Computed values

With DFT (r2SCAN), we obtain for AgTiS₂ [P6₃/mmc] a mean Ag Bader volume of 23.3 Å³, a mean Ti Bader volume of 9.0 Å³ and a mean S Bader volume of 22.3 Å³. Calculations on LaNiPdSbAs [P4/nmm] with DFT (r2SCAN) yield a mean La Bader volume of 21.6 Å³, a mean Ni Bader volume of 13.6 Å³, a mean Pd Bader volume of 20.0 Å³, a mean Sb Bader volume of 24.3 Å³ and a mean As Bader volume of 19.9 Å³. Calculations on Y₄GeSb₂As [P2/m] with r2SCAN+rVV10 yield a mean Y Bader volume of 16.4 Å³, a mean Ge Bader volume of 35.4 Å³, a mean Sb Bader volume of 40.4 Å³ and a mean As Bader volume of 34.7 Å³. Calculations on KSnBi [P6₃mc] with r2SCAN+rVV10 yield a mean K Bader volume of 24.1 Å³, a mean Sn Bader volume of 42.1 Å³ and a mean Bi Bader volume of 47.0 Å³. Calculations on K₂MoBr₆ [I4/m] with r2SCAN+U+rVV10 yield a mean K Bader volume of 22.1 Å³, a mean Mo Bader volume of 13.8 Å³ and a mean Br Bader volume of 36.0 Å³. Calculations on Li₂SrCaCl₆ [R3] with r2SCAN+rVV10 yield a mean Li Bader volume of 3.7 Å³, a mean Sr Bader volume of 19.1 Å³, a mean Ca Bader volume of 13.5 Å³ and a mean Cl Bader volume of 32.5 Å³. With DFT (r2SCAN), we obtain for Ba₂La₂Si₄O₁₃ [P-1] a mean Ba Bader volume of 23.9 Å³, a mean La Bader volume of 18.1 Å³, a mean Si Bader volume of 2.8 Å³ and a mean O Bader volume of 15.5 Å³. With r2SCAN+rVV10, we obtain for La₆BiAs₂Te₃ [C2/m] a mean La Bader volume of 24.3 Å³, a mean Bi Bader volume of 43.8 Å³, a mean As Bader volume of 36.6 Å³ and a mean Te Bader volume of 43.3 Å³. Calculations on CrSbO2F6 [P-1] with r2SCAN+U+rVV10 yield a mean Cr Bader volume of 6.5 Å³, a mean Sb Bader volume of 8.4 Å³, a mean O Bader volume of 13.7 Å³ and a mean F Bader volume of 13.9 Å³. With DFT (r2SCAN), we obtain for HfNb3C2As2 [P3m1] a mean Hf Bader volume of 12.3 Å³, a mean Nb Bader volume of 12.6 Å³, a mean C Bader volume of 12.6 Å³ and a mean As Bader volume of 21.0 Å³. With r2SCAN+rVV10, we obtain for Ba₈Pd₂Cu [C2/m] a mean Ba Bader volume of 50.7 Å³, a mean Pd Bader volume of 41.1 Å³ and a mean Cu Bader volume of 42.9 Å³. With DFT (r2SCAN), we obtain for ZrCo₅Si₃ [P6₃/m] a mean Zr Bader volume of 13.0 Å³, a mean Co Bader volume of 12.1 Å³ and a mean Si Bader volume of 11.5 Å³. With r2SCAN+rVV10, we obtain for Cu2MnTe3 [P21/m] a mean Cu Bader volume of 13.7 Å³, a mean Mn Bader volume of 12.4 Å³ and a mean Te Bader volume of 33.6 Å³. With DFT (r2SCAN), we obtain for Sc₂Zr₂Zn [I4/mmm] a mean Sc Bader volume of 13.7 Å³, a mean Zr Bader volume of 27.4 Å³ and a mean Zn Bader volume of 25.7 Å³. Calculations on TaNbO₂N₂ [C2/m] with DFT (r2SCAN) yield a mean Ta Bader volume of 9.6 Å³, a mean Nb Bader volume of 10.1 Å³, a mean O Bader volume of 15.2 Å³ and a mean N Bader volume of 14.9 Å³. Calculations on Pd2CuAu6 [C2/m] with DFT (r2SCAN) yield a mean Pd Bader volume of 15.4 Å³, a mean Cu Bader volume of 11.6 Å³ and a mean Au Bader volume of 17.6 Å³. With DFT (r2SCAN), we obtain for ScPtZn [Cmcm] a mean Sc Bader volume of 10.8 Å³, a mean Pt Bader volume of 26.0 Å³ and a mean Zn Bader volume of 14.5 Å³. With DFT (r2SCAN), we obtain for SrAgIn₅ [P4/mmm] a mean Sr Bader volume of 19.0 Å³, a mean Ag Bader volume of 22.5 Å³ and a mean In Bader volume of 28.5 Å³. Calculations on U₂SnN₂ [I4/mmm] with DFT (r2SCAN) yield a mean U Bader volume of 19.4 Å³, a mean Sn Bader volume of 34.2 Å³ and a mean N Bader volume of 11.8 Å³. Calculations on Y₆NiPt [Pmc2₁] with DFT (r2SCAN) yield a mean Y Bader volume of 24.1 Å³, a mean Ni Bader volume of 34.4 Å³ and a mean Pt Bader volume of 40.1 Å³. With DFT (r2SCAN), we obtain for Cu₃Ga₂ [C2/m] a mean Cu Bader volume of 12.3 Å³ and a mean Ga Bader volume of 13.5 Å³. Calculations on LiCuThSe₃ [Cmcm] with DFT (r2SCAN) yield a mean Li Bader volume of 4.8 Å³, a mean Cu Bader volume of 14.6 Å³, a mean Th Bader volume of 21.4 Å³ and a mean Se Bader volume of 34.6 Å³. Calculations on GaTi2S4 [Fd-3m] with DFT (r2SCAN) yield a mean Ga Bader volume of 13.1 Å³, a mean Ti Bader volume of 10.0 Å³ and a mean S Bader volume of 24.7 Å³. With DFT (r2SCAN), we obtain for ZrRhAu [I4mm] a mean Zr Bader volume of 12.7 Å³, a mean Rh Bader volume of 19.0 Å³ and a mean Au Bader volume of 21.1 Å³.